Compound, Symmetry, Method, Theoretical band gap [eV]
BeB9O13(OH)3, P1, HSE06, 9.59
HgTeO2F2, Cmcm, r2SCAN, 3.71